Computed values

According to r2SCAN+rVV10, trigonal La$_2$TeS$_2$ (space group P$\bar{3}$m1) has a magnetic moment of 0.00 μB/atom.
According to r2SCAN, monoclinic TaRhSr$_2$O$_6$ (space group C2/m) has a magnetic moment of 0.00 μB/atom.
According to r2SCAN, tetragonal Na$_3$PO$_4$ (trisodium phosphate) (space group P$\bar{4}$2$_1$c) has a magnetic moment of 0.00 μB/atom.
According to PBE, monoclinic ZnCd$_3$Pt$_8$Cs$_4$ (space group P2/m) has a magnetic moment of 0.00 μB/atom.
According to r2SCAN+rVV10, tetragonal Th$_3$SbO$_5$ (space group P4/nmm) has a magnetic moment of 0.00 μB/atom.
According to r2SCAN, tetragonal NaCsO (space group P4/nmm) has a magnetic moment of 0.00 μB/atom.
At the r2SCAN level, tetragonal ordered Na$_{0.5}$Li$_{1.5}$O (space group P$\bar{4}$m2) shows a magnetic moment of 0.00 μB/atom.
At the r2SCAN level, Rh3PbB (space group Pm-3m) shows a magnetic moment of 0.00 μB/atom.
According to r2SCAN, monoclinic CaTlI$_3$ (space group C2/m) has a magnetic moment of 0.00 μB/atom.
According to r2SCAN, monoclinic SrRb$_2$Br$_4$ (space group C2) has a magnetic moment of 0.00 μB/atom.
At the r2SCAN+rVV10 level, monoclinic Bi$_5$VO$_{16}$As$_2$ (space group P2) shows a magnetic moment of 0.00 μB/atom.
At the r2SCAN+rVV10 level, tetragonal CaBaNa$_2$As$_2$ (space group P4/nmm) shows a magnetic moment of 0.00 μB/atom.
At the r2SCAN level, tetragonal Mg$_3$As$_2$ (magnesium arsenide) (space group P$\bar{4}$m2) shows a magnetic moment of 0.00 μB/atom.
According to r2SCAN, rhombohedral Y$_3$S$_2$F$_5$ (space group R$\bar{3}$m) has a magnetic moment of 0.00 μB/atom.
At the r2SCAN level, tetragonal SnCdSm (space group I4/mmm) (remark: 4f moments left out) shows a magnetic moment of 0.00 μB/atom.
According to r2SCAN, orthorhombic Ti$_7$Li$_2$Na$_6$O$_{18}$ (space group C222$_1$) has a magnetic moment of 0.00 μB/atom.